Simulation summary

compound	symmetry	case	method	remark	volume [Å³/atom]
Al₂InP₃	I4̄m2, tetragonal	-	PET-OMat-S (machine-learned potential)	-	22.5
Ni₆TiHf	Cmmm, orthorhombic	-	vdW-DF	-	12.9
PdNa₂F₆	P3̄m1, trigonal	under an applied pressure of 5 GPa	PBEsol	-	11.2
Cd₃Se₂Te	Imm2, orthorhombic	-	r²SCAN	-	30.9
MgCd4O5	I4/m	-	PBEsol	-	12.3
SrIr2As2	I4/mmm	-	PET-OMAD-S (machine-learned potential)	-	19.7
AgCsC₂	P4/mmm, tetragonal	-	r²SCAN+rVV10	-	29.5
Au₂AsPO₈	C2, monoclinic	-	WC	doubtful: it relaxed to a cell whose proportions differ from the given one's by over 8%	15.4
MgIn2GeN4	I-42m	-0.5% biaxial strain in the (100) plane	PET-OMAD-S (machine-learned potential)	-	13.5
ScZrBi	I4/mmm	-	PET-OMAD-S (machine-learned potential)	-	23.4
Ni₂HfSi₂	I4/mmm, tetragonal	uniaxially strained by -2% along [001]	revTPSS	-	13.1
In₅N₂P₂As	R3m, rhombohedral	(0001) plane strained biaxially by +0.8%	PBEsol	-	21.9